Computed values

compound & symmetry & method & result \\
\hline
K₃O₅RbSb₂ & Cm & r2SCAN & electrons per atom (filled shells, Sb 5p) 1.8; band centre from the valence band top (filled shells, Sb 5p) -2.81 eV; electrons per atom (filled shells, O 2p) 5.1; band centre from the valence band top (filled shells, O 2p) -1.81 eV \\
ScRuAl & Imma & r2SCAN & electrons per atom (filled shells, Sc 3d) 1.8; band centre from the Fermi level (filled shells, Sc 3d) -1.96 eV; electrons per atom (filled shells, Ru 4d) 7.5; band centre from the Fermi level (filled shells, Ru 4d) -2.33 eV; electrons per atom (filled shells, Al 3p) 2.3; band centre from the Fermi level (filled shells, Al 3p) -3.12 eV \\